At the r²SCAN+D3(BJ) level, a two-dimensional crystal of rhombohedral PSc2Te2 in R-3m, #166 (layer number N = 1) shows a heat of formation of -1.3 eV atom⁻¹. According to HSE, a (110) surface slab of AlCo2Si (thickness t ≈ 8 Å (ordered-cell indices), In substitution at the outermost Al sites) has a theoretical bandgap energy of 0.0 eV.